Calculated properties

According to rev-vdW-DF2, ScHSSe in Cmc2_1 (+1% biaxial strain in the (010) plane) has a threshold energy for strong absorption (10 per micrometer) of 2.038 eV, a spectral reflectance at 589 nm of 30.20 %, an index of refraction n for 589 nm light of 3.332, an extinction coefficient at 589 nm of 0.574, an index of refraction n for 193 nm light of 1.845 and an extinction coefficient at 193 nm of 1.206.
According to TASK, Ga4NPAs2 in P-4m2 has a threshold energy for strong absorption (10 per micrometer) of 2.240 eV, a spectral reflectance at 589 nm of 28.71 %, an index of refraction n for 589 nm light of 3.269, an extinction coefficient at 589 nm of 0.344, an index of refraction n for 193 nm light of 2.201 and an extinction coefficient at 193 nm of 2.702.
At the DFT (r2SCAN) level, the potassium lithium scandium bromide K2LiScBr6 in I4/m shows a threshold energy for strong absorption (10 per micrometer) of 3.769 eV, a spectral reflectance at 589 nm of 10.48 %, an index of refraction n for 589 nm light of 1.958, an extinction coefficient at 589 nm of 0.000, an index of refraction n for 193 nm light of 2.078 and an extinction coefficient at 193 nm of 0.684.
According to HSEsol, In4AlP4Sb in Imm2 (at 1 GPa) has a threshold energy for strong absorption (10 per micrometer) of 2.519 eV, a spectral reflectance at 589 nm of 30.84 %, an index of refraction n for 589 nm light of 3.476, an index of refraction n for 193 nm light of 1.409 and an extinction coefficient at 193 nm of 2.608.
At the DFT (r2SCAN) level, wolframite-type InNbO4 (+1.5% uniaxial strain along [010]) shows a threshold energy for strong absorption (10 per micrometer) of 4.201 eV, a spectral reflectance at 589 nm of 15.63 %, an index of refraction n for 589 nm light of 2.307, an extinction coefficient at 589 nm of 0.000, an index of refraction n for 193 nm light of 1.921 and an extinction coefficient at 193 nm of 1.323.
At the hybrid DFT (HSE06) level, YAlO2S in P4mm (-1.2% biaxial strain in the (001) plane) shows a threshold energy for strong absorption (10 per micrometer) of 5.597 eV, a spectral reflectance at 589 nm of 12.11 %, an index of refraction n for 589 nm light of 2.067, an extinction coefficient at 589 nm of 0.000, an index of refraction n for 193 nm light of 2.822 and an extinction coefficient at 193 nm of 0.426.
At the hybrid DFT (HSE06) level, ZnGa2S2TeSe in P1 (+1.6% uniaxial strain along [001], other dimensions held) shows a threshold energy for strong absorption (10 per micrometer) of 3.312 eV, a spectral reflectance at 589 nm of 20.47 %, an index of refraction n for 589 nm light of 2.652, an extinction coefficient at 589 nm of 0.000, an index of refraction n for 193 nm light of 2.564 and an extinction coefficient at 193 nm of 1.890.
According to TASK, LaYbH2O4 in Pm has a threshold energy for strong absorption (10 per micrometer) of 6.701 eV, a spectral reflectance at 589 nm of 7.954 %, an index of refraction n for 589 nm light of 1.786, an extinction coefficient at 589 nm of 0.000, an index of refraction n for 193 nm light of 2.224 and an extinction coefficient at 193 nm of 0.042.
At the GW (G0W0@HSE06) level, the silver lanthanum arsenide Ag3LaAs2 in P-3m1 shows a threshold energy for strong absorption (10 per micrometer) of 1.087 eV, a spectral reflectance at 589 nm of 50.04 %, an index of refraction n for 589 nm light of 3.922, an extinction coefficient at 589 nm of 2.678, an index of refraction n for 193 nm light of 1.525 and an extinction coefficient at 193 nm of 1.909.
Experiment gives unstrained SnO2 (P42/mnm) a refractive index of 2 (mean index). According to LAK, α-PbO2-type SnO2 (-1.2% uniaxial strain along [001]) has a threshold energy for strong absorption (10 per micrometer) of 4.588 eV, a spectral reflectance at 589 nm of 10.48 %, an index of refraction n for 589 nm light of 1.958, an extinction coefficient at 589 nm of 0.000, an index of refraction n for 193 nm light of 2.168 and an extinction coefficient at 193 nm of 0.425.
At the TPSS level, the barium silver aluminum fluoride BaAgAlF6 in P312 shows a threshold energy for strong absorption (10 per micrometer) of 6.603 eV, a spectral reflectance at 589 nm of 4.079 %, an index of refraction n for 589 nm light of 1.506, an extinction coefficient at 589 nm of 0.000, an index of refraction n for 193 nm light of 1.775 and an extinction coefficient at 193 nm of 0.080.
At the hybrid DFT (HSE06) level, Cu2HgSiSSe3 in Cm shows a threshold energy for strong absorption (10 per micrometer) of 2.158 eV, a spectral reflectance at 589 nm of 28.21 %, an index of refraction n for 589 nm light of 3.200, an extinction coefficient at 589 nm of 0.434, an index of refraction n for 193 nm light of 2.216 and an extinction coefficient at 193 nm of 1.478.